First-principles data

According to DFT (r2SCAN), a neutral vanadium-on-Ta antisite in AlVTa (space group Imma, #74) (36 atoms per supercell) has a mean outward shift of the defect site's first shell of neighbours of -0.013 Å and a largest shift of a host atom of 0.023 Å.